Computed values

optB86b-vdW run on Ti2PtRe (space group P4/mmm) finished: formation energy = -0.71 eV/atom
DFT-r2SCAN run on SrMg2Ti2O7 (space group Imm2) (remark: without LO-TO splitting) finished: maximum zone-center phonon frequency (no LO-TO splitting) = 781 cm-1
r2SCAN0 run on iron(III) tantalate (space group I-4m2), -3.6% biaxial strain in the (001) plane finished: calculated band-gap energy = 4.59 eV
LDA+SOC run on PtAg5 (space group P-6m2) (remark: doubtful: it includes the strain energy of another functional's geometry) finished: total energy with respect to the P-62m structure = -23.05 meV atom⁻¹
DFT-PBEsol run on zirconium germanate (space group Cmmm) finished: transverse sound velocity vt of the polycrystalline aggregate = 4.396 km/s, Debye characteristic temperature from elastic data = 654.2 K
DFT-r2SCAN run on Ag2SiS3 (space group Cc), -3% uniaxial strain along [010] finished: elastic strain energy = 3.415 meV atom⁻¹, uniaxial stress (+ tensile, − compressive) = -1.626 GPa
DFT-PBEsol run on YCu (space group P63/mmc) finished: V/N = 21.7 Å^3/atom
DFT-r2SCAN run on NaSbSe2 (space group R-3m), +1.5% biaxial strain in the (11-20) plane finished: elastic strain energy = 2.845 meV atom⁻¹, average of the two in-plane principal stresses (tension taken as positive) = 1.147 GPa